At the hybrid DFT (HSE06) level, Ga replacing Cu (GaCu) in Au3Cu [Pm-3m] (1 out of 8) shows a substitution energy of -0.20 eV.

At the WC level, La substituting for Sr in Sr2Pt3AgAl4 [P-4m2] (1 in 8) (remark: doubtful: it includes the strain energy of another functional's geometry) shows a substitution energy of -0.33 eV.